Computed values

Crystal	Case	Functional	Remark	Result
the 180° domain wall on (010) in polar orthorhombic (Pca21) HfO2	with the tetragonal pattern reversed and the polar layers in register, which is locally Pbca, at -2% biaxial strain across the polar axis	r²SCAN	not checked against measurements; a lower form on the path isn't counted	E$_{DW}$ -69.7 mJ/m²; wall-migration energy barrier for a single step of the entire wall, with O moving across the cation plane 218.5 mJ/m²
the 180° domain wall on (10-10) in wurtzite ZnO	the zigzag inversion boundary IDB*	PBEsol	not checked against measurements	E$_{DW}$ 161.4 mJ/m²; change in polarization across the domain wall 170.6 μC/cm2
(100) 180° domain wall in orthorhombic Pca21 ZrO$_2$	with the tetragonal pattern kept and the polar layers in register, strained across the polar axis by +1.5% along a and 0% along b	LDA on r²SCAN+rVV10 geometries	not checked against measurements	E$_{DW}$ 224.4 mJ/m²; coherent domain-wall motion barrier per step, with O kept in its cation tetrahedron 89.5 mJ/m²
the 180° domain wall on (11-20) in wurtzite LiI	the armchair inversion boundary	LDA on r²SCAN+rVV10 geometries	not checked against measurements	E$_{DW}$ 34.4 mJ/m²; domain-wall sideways-motion barrier per unit area (entire wall advancing one step) 35.0 mJ/m²
(21-30)-oriented 180° domain wall in GaN with the wurtzite structure	an IDB* with a kink every 2½ cells, whose step moves those kinks, at +3% biaxial strain across the polar axis	r²SCAN	not checked against measurements	E$_{DW}$ 304.9 mJ/m²; domain-wall sideways-motion barrier per unit area (entire wall advancing one step) 168.8 mJ/m²; change in polarization across the domain wall 246.3 μC/cm2
R3c LiTaO$_3$ with a 180° domain wall on (10-10)	the X wall, at -3% biaxial strain across the polar axis	r²SCAN+rVV10	not checked against measurements; the cell's two walls differ	E$_{DW}$ 119.8 mJ/m²; domain-wall sideways-motion barrier per unit area (entire wall advancing one step) 32.0 mJ/m²; field for barrierless sideways motion of the domain wall as a whole at T = 0 K 6.9 MV/cm
(10-10)-oriented 180° domain wall in Al$_{0.917}$Sc$_{0.083}$N with the wurtzite structure	the zigzag inversion boundary IDB*, one random arrangement of 216 sites	LDA on r²SCAN+rVV10 geometries	not checked against measurements	E$_{DW}$ 219 mJ/m²; average domain wall migration barrier per unit area for a one-step advance of a flat wall 489 mJ/m²
180-degree domain wall lying in the (110) plane of tetragonal KNbO$_3$	at -2% biaxial strain across the polar axis	HSE06 on r²SCAN+rVV10 geometries	not checked against measurements	E$_{DW}$ 28.8 mJ/m²
the 180° domain wall on (21-30) in wurtzite AlN	an IDB* with a kink every 2½ cells, whose step moves those kinks, at +3% biaxial strain across the polar axis	LDA on r²SCAN+rVV10 geometries	not checked against measurements	E$_{DW}$ 254.9 mJ/m²; domain-wall sideways-motion barrier per unit area (entire wall advancing one step) 134.9 mJ/m²
(10-10)-oriented 180° domain wall in Al$_{0.083}$Ga$_{0.917}$N with the wurtzite structure	the zigzag inversion boundary IDB*, one random arrangement of 216 sites	PBEsol on r²SCAN+rVV10 geometries	not checked against measurements	E$_{DW}$ 316 mJ/m²; average domain wall migration barrier per unit area for a one-step advance of a flat wall 538 mJ/m²
180-degree domain wall lying in the (100) plane of tetragonal PbTiO$_3$	-	RPA@r²SCAN on r²SCAN+rVV10 geometries	not checked against measurements; in a short cell, with convergence untested	E$_{DW}$ 231 mJ/m²; domain-wall sideways-motion barrier per unit area (entire wall advancing one step) 144.0 mJ/m²
(11-20)-oriented 180° domain wall in GaP with the wurtzite structure	the armchair inversion boundary	LDA on r²SCAN+rVV10 geometries	not checked against measurements	E$_{DW}$ 302.8 mJ/m²; domain-wall sideways-motion barrier per unit area (entire wall advancing one step) 297.0 mJ/m²
the 180° domain wall on (010) in polar orthorhombic (Pca21) Hf0.5Zr0.5O2	with the tetragonal pattern reversed and the polar layers in register, which is locally Pbca, cations ordered in planes that alternate along c, at -3% biaxial strain across the polar axis	PBEsol	not checked against measurements	E$_{DW}$ -79.2 mJ/m²; coherent domain-wall motion barrier per step, with O kept in its cation tetrahedron 379.9 mJ/m²; change of P across the DW, with O remaining inside its cation tetrahedron 127.9 μC/cm2
(11-20)-oriented 180° domain wall in AlP with the wurtzite structure	the armchair inversion boundary, at +3% biaxial strain across the polar axis	LDA on r²SCAN+rVV10 geometries	not checked against measurements	E$_{DW}$ 192.5 mJ/m²; domain-wall sideways-motion barrier per unit area (entire wall advancing one step) 201.1 mJ/m²
(31-40)-oriented 180° domain wall in InN with the wurtzite structure	an IDB* with a kink every 3½ cells, whose step moves those kinks	PBEsol	not checked against measurements; one structure has almost no gap	E$_{DW}$ 228.1 mJ/m²; domain-wall sideways-motion barrier per unit area (entire wall advancing one step) 97.8 mJ/m²
(10-10)-oriented 180° domain wall in Al$_{0.667}$Sc$_{0.333}$N with the wurtzite structure	the zigzag inversion boundary IDB*, one random arrangement of 216 sites	HSE06 on r²SCAN+rVV10 geometries	not checked against measurements	E$_{DW}$ 159 mJ/m²; average domain wall migration barrier per unit area for a one-step advance of a flat wall 338 mJ/m²
(10-10)-oriented 180° domain wall in Zn$_{0.917}$Ca$_{0.083}$O with the wurtzite structure	the zigzag inversion boundary IDB*, one random arrangement of 216 sites	r²SCAN+rVV10	not checked against measurements	E$_{DW}$ 146 mJ/m²; average domain wall migration barrier per unit area for a one-step advance of a flat wall 229 mJ/m²
(21-30)-oriented 180° domain wall in Al$_{0.417}$Ga$_{0.583}$N with the wurtzite structure	an IDB* with a kink every 2½ cells, whose step moves those kinks, one random arrangement of 216 sites	LDA on r²SCAN+rVV10 geometries	not checked against measurements	E$_{DW}$ 365 mJ/m²
(010) 180° domain wall in orthorhombic Pca21 Hf$_{0.625}$Zr$_{0.375}$O$_2$	with the tetragonal pattern reversed and the polar layers in register, which is locally Pbca, one random arrangement of 168 sites	r²SCAN on r²SCAN+rVV10 geometries	not checked against measurements	E$_{DW}$ -21 mJ/m²; mean barrier for the wall to move one step, held flat (with oxygen crossing the cation plane) 253 mJ/m²
(010) 180° domain wall in orthorhombic Pca21 Hf$_{0.750}$Zr$_{0.250}$O$_2$	with the tetragonal pattern reversed and the polar layers in register, which is locally Pbca, one random arrangement of 168 sites	HSE06 on r²SCAN+rVV10 geometries	not checked against measurements	E$_{DW}$ -12 mJ/m²; mean barrier for the wall to move one step, held flat (with oxygen crossing the cation plane) 285 mJ/m²
(10-10)-oriented 180° domain wall in Al$_{0.833}$Sc$_{0.083}$Ga$_{0.083}$N with the wurtzite structure	the zigzag inversion boundary IDB*, one random arrangement of 216 sites	HSE06 on r²SCAN+rVV10 geometries	not checked against measurements	E$_{DW}$ 228 mJ/m²; average domain wall migration barrier per unit area for a one-step advance of a flat wall 519 mJ/m²
(010) 180° domain wall in orthorhombic Pca21 Zr$_{0.986}$Si$_{0.014}$O$_2$	with the tetragonal pattern kept and the polar layers in register, one random arrangement of 216 sites	r²SCAN on r²SCAN+rVV10 geometries	not checked against measurements; a lower form on the path isn't counted	E$_{DW}$ 204 mJ/m²
(11-20)-oriented 180° domain wall in Ga$_{0.933}$Sc$_{0.067}$N with the wurtzite structure	the armchair inversion boundary, one random arrangement of 240 sites	LDA on r²SCAN+rVV10 geometries	not checked against measurements	E$_{DW}$ 365 mJ/m²; average domain wall migration barrier per unit area for a one-step advance of a flat wall 304 mJ/m²
(010) 180° domain wall in orthorhombic Pca21 Hf$_{0.750}$Ce$_{0.250}$O$_2$	with the tetragonal pattern reversed and the polar layers in register, which is locally Pbca, one random arrangement of 168 sites	r²SCAN on r²SCAN+rVV10 geometries	not checked against measurements	E$_{DW}$ -4 mJ/m²; mean barrier for the wall to move one step, held flat (with oxygen crossing the cation plane) 369 mJ/m²